DFT results

Compound & Space group & Method & Remark & Pugh's ratio B/G & Speed of longitudinal sound waves [km s⁻¹] & Shear sound velocity [km s⁻¹] & Average elastic wave velocity v_m [km s⁻¹] & Debye temperature (Θ_D) [K] & κ_ph,min [W/m-K] \\
\hline
SrGeS2 & Pm & r2SCAN & - & 1.64 & 4.67 & 2.71 & 3.01 & 313 & 0.68 \\
La-Mg-Bi compound La3MgBi5 & P6_3/mcm & r2SCAN+rVV10 & metallic, and in good metals electrons carry most of the heat & 3.49 & 2.92 & 1.33 & 1.50 & 143 & 0.32 \\